Simulation summary

Crystal; System; Method; Remark; Result
clean tungsten (110) surface; "reaction MoCp2H2 → C10H11Mo* + H* (by C-H scission; MoCp2H2 = bis(cyclopentadienyl)dihydridomolybdenum) at a full inhibitor layer of butanethiol (bound by BuSH → C4H9S* + ½ H2; 6.1 per nm²), 1.48 nm² supercell, gas pressure 10 Pa"; transition-state theory on rev-vdW-DF2//r2SCAN+rVV10; "not checked against measurements; from a constrained structure, not a true saddle; with estimated vibrations"; "k_B T² d ln k/dT for the reaction from the adsorbed state at 250 °C 6.07 eV; common logarithm of the forward reaction rate coefficient (per second, from the adsorbed state) at 250 °C -46.2; log10 of the reaction probability at 250 °C -61.3"
clean ruthenium (0001) surface; "reaction Ru(EtCp)2 → C14H17Ru* + H* (by C-H scission; Ru(EtCp)2 = bis(ethylcyclopentadienyl)ruthenium) at a full inhibitor layer of phenol (bound by phenol → C6H5O* + ½ H2; 2.5 per nm²), less one molecule per cell,, 1.57 nm² supercell, gas pressure 10 Pa"; transition-state theory on r2SCAN+rVV10; "not checked against measurements; an unconfirmed saddle; with estimated vibrations"; "k_B T² d ln k/dT for the reaction from the adsorbed state at 250 °C 0.51 eV; log10 A (s⁻¹), reaction from the adsorbed state, 250 °C 12.8; common logarithm of the forward reaction rate coefficient (per second, from the adsorbed state) at 250 °C 7.9; common logarithm of the rate coefficient for the reverse process (per second) at 250 °C -1.2; log10 of the reaction probability at 250 °C -0.8"
amorphous HfO2 with 6.7×10¹⁴ OH/cm²; "reaction Hf(NMe2)4 → HfC8H24N4(H)* (in which the surface's O-H bond parts, with what it took from the surface in brackets; Hf(NMe2)4 = tetrakis(dimethylamido)hafnium) at a full inhibitor layer of benzoic acid (bound by PhCOOH + OH* → C7H5O2* + H2O; 5.0 per nm²), less one molecule per cell,, 1.19 nm² supercell, gas pressure 10 Pa"; transition-state theory on r2SCAN+rVV10; "not checked against measurements; from a constrained structure, not a true saddle; one patch of a glass that a learned potential made; with estimated vibrations"; "k_B T² d ln k/dT for the reaction from the adsorbed state at 250 °C 1.35 eV; log10 A (s⁻¹), reaction from the adsorbed state, 250 °C 9.9; common logarithm of the forward reaction rate coefficient (per second, from the adsorbed state) at 250 °C -3.1; common logarithm of the rate coefficient for the reverse process (per second) at 250 °C 7.7; log10 of the site-normalised forward rate (s⁻¹) at 250 °C, reverse step neglected -11.9"
clean TiN(100); "reaction RuCpEt(CO)2 → Ru(C5H5)Et(CO)* + CO* (RuCpEt(CO)2 = dicarbonyl(cyclopentadienyl)(ethyl)ruthenium) at a full inhibitor layer of acetylacetone (enol) (bound by Hacac → C5H7O2* + ½ H2; 3.4 per nm²), 1.78 nm² supercell, gas pressure 10 Pa"; transition-state theory on r2SCAN+rVV10; "not checked against measurements; from a constrained structure, not a true saddle; its electronic state is in doubt; with estimated vibrations"; "k_B T² d ln k/dT for the reaction from the adsorbed state at 250 °C 3.94 eV; log10 A (s⁻¹), reaction from the adsorbed state, 250 °C 12.0; common logarithm of the forward reaction rate coefficient (per second, from the adsorbed state) at 250 °C -26.0"
methylated amorphous SiO2 as a model for SiOCH, with 2.8 Si–CH3 nm⁻² and 1.4 OH nm⁻²; reaction O-H* + NiCp2 → O-Ni(C5H5)* + CpH (NiCp2 = bis(cyclopentadienyl)nickel), 1.45 nm² supercell, gas pressure 10 Pa; transition-state theory on optB88-vdW//r2SCAN+rVV10; "r2SCAN+rVV10 missed its lab check on sticking probabilities; one patch of a glass that a learned potential made; the slab may have a lower form"; "k_B T² d ln k/dT for the reaction from the adsorbed state at 250 °C 0.70 eV; common logarithm of the forward reaction rate coefficient (per second, from the adsorbed state) at 250 °C 5.2; log10 of the reaction probability at 250 °C -4.7"
clean copper (111) surface; "reaction [C4H7O2]* + HfCl4 → Cl* + [C4H7O2]HfCl3* at a full inhibitor layer of butanoic acid (bound by nPrCOOH → C4H7O2* + ½ H2; 6.1 per nm²), 1.48 nm² supercell, gas pressure 10 Pa"; transition-state theory on rev-vdW-DF2//r2SCAN+rVV10; "not checked against measurements; from a constrained structure, not a true saddle; the top may be a constrained point on the way into the layer; with estimated vibrations"; "k_B T² d ln k/dT for the reaction from the adsorbed state at 250 °C 1.89 eV; common logarithm of the forward reaction rate coefficient (per second, from the adsorbed state) at 250 °C -5.5; common logarithm of the rate coefficient for the reverse process (per second) at 250 °C 2.0; log10 of the site-normalised forward rate (s⁻¹) at 250 °C, reverse step neglected -15.7"